{"compound": "Sc/Mo co-substituted Pca2₁ ZrO2 (Sc on 12.5% of cation sites, Mo on 6.25% of cation sites)", "system": "zero stress, one Zr26Sc4Mo2O64 special quasirandom structure (SQS)", "method": "HSE06", "remark": "not checked against measurements; uncertain, as one strain is very soft", "arithmetic mean of the Voigt and Reuss bulk moduli [GPa]": 150, "shear modulus (Voigt–Reuss–Hill average) [GPa]": 82}
{"compound": "ZrO2 (polar orthorhombic Pca2₁) doped with Na on 6.25% of the cation sublattice and charge-balanced by vacancies on 4.69% of O sites", "system": "zero stress, one Zr30Na2O61 special quasirandom structure (SQS)", "method": "r2SCAN+rVV10", "remark": "not checked against measurements", "arithmetic mean of the Voigt and Reuss bulk moduli [GPa]": 193, "shear modulus (Voigt–Reuss–Hill average) [GPa]": 88}
{"compound": "monoclinic P21/c Hf0.25Zr0.75O2 with 6.25% cation-site Y doping and 1.56% of O sites vacant for charge compensation", "system": "zero stress, one Zr23Hf7Y2O63 special quasirandom structure (SQS)", "method": "r2SCAN+rVV10", "remark": "not checked against measurements", "arithmetic mean of the Voigt and Reuss bulk moduli [GPa]": 189, "shear modulus (Voigt–Reuss–Hill average) [GPa]": 89}
{"compound": "Ca/Nb co-substituted Pca2₁ HfO2 (Ca on 6.25% of cation sites, Nb on 12.5% of cation sites)", "system": "zero stress, one Hf26Nb4Ca2O64 special quasirandom structure (SQS)", "method": "PBEsol", "remark": "not checked against measurements", "arithmetic mean of the Voigt and Reuss bulk moduli [GPa]": 204, "shear modulus (Voigt–Reuss–Hill average) [GPa]": 101}
{"compound": "monoclinic P21/c Hf0.75Zr0.25O2 with 6.25% cation-site Ca doping and 3.12% of O sites vacant for charge compensation", "system": "zero stress, one Hf23Zr7Ca2O62 special quasirandom structure (SQS)", "method": "r2SCAN+rVV10", "remark": "not checked against measurements", "arithmetic mean of the Voigt and Reuss bulk moduli [GPa]": 184, "shear modulus (Voigt–Reuss–Hill average) [GPa]": 93}
{"compound": "Al,Cl-codoped polar orthorhombic ZrO2 (Pca2₁) with Al on 3.12% of cation sites and Cl on 1.56% of anion sites", "system": "zero stress, one Zr31AlO63Cl special quasirandom structure (SQS)", "method": "r2SCAN+rVV10", "remark": "not checked against measurements", "arithmetic mean of the Voigt and Reuss bulk moduli [GPa]": 198, "shear modulus (Voigt–Reuss–Hill average) [GPa]": 103}
{"compound": "Sc/V co-substituted Pca2₁ HfO2 (Sc on 3.12% of cation sites, V on 3.12% of cation sites)", "system": "zero stress, one Hf30ScVO64 special quasirandom structure (SQS)", "method": "PBEsol", "remark": "not checked against measurements", "arithmetic mean of the Voigt and Reuss bulk moduli [GPa]": 197, "shear modulus (Voigt–Reuss–Hill average) [GPa]": 104}
{"compound": "polar Pca2₁ phase of Hf0.25Zr0.75O2 with 6.25 cat.% Ti", "system": "zero stress, one Zr23Hf7Ti2O64 special quasirandom structure (SQS)", "method": "r2SCAN", "remark": "not checked against measurements", "arithmetic mean of the Voigt and Reuss bulk moduli [GPa]": 173, "shear modulus (Voigt–Reuss–Hill average) [GPa]": 101}
{"compound": "charge-compensated Y/Ce co-doped polar orthorhombic HfO2 (Pca2_1) with Y on 6.25% and Ce on 3.12% of cation sites and vacancies on 1.56% of O sites", "system": "zero stress, one Hf29Y2CeO63 special quasirandom structure (SQS)", "method": "HSE06", "remark": "not checked against measurements", "arithmetic mean of the Voigt and Reuss bulk moduli [GPa]": 210, "shear modulus (Voigt–Reuss–Hill average) [GPa]": 106}
{"compound": "Ca/W co-substituted Pca2₁ HfO2 (Ca on 3.12% of cation sites, W on 3.12% of cation sites)", "system": "zero stress, one Hf30CaWO64 special quasirandom structure (SQS)", "method": "r2SCAN+rVV10", "remark": "not checked against measurements", "arithmetic mean of the Voigt and Reuss bulk moduli [GPa]": 216, "shear modulus (Voigt–Reuss–Hill average) [GPa]": 115}
{"compound": "P21/c HfO2 with 12.5% of the cations replaced by Sc and 6.25% by Mo", "system": "zero stress, one Hf26Sc4Mo2O64 special quasirandom structure (SQS)", "method": "r2SCAN+rVV10", "remark": "not checked against measurements", "arithmetic mean of the Voigt and Reuss bulk moduli [GPa]": 175, "shear modulus (Voigt–Reuss–Hill average) [GPa]": 98}
{"compound": "polar orthorhombic (Pca21) HfO2 with La on 12.5% of the cation sites and compensating vacancies on 3.12% of the O sites, with the dopants filling adjacent cation planes in turn, normal to the polar phase's c axis", "system": "stress-free, Hf28La4O62 cell", "method": "PBEsol", "remark": "not checked against measurements; the polar phase is strongly distorted", "arithmetic mean of the Voigt and Reuss bulk moduli [GPa]": 204, "shear modulus (Voigt–Reuss–Hill average) [GPa]": 87}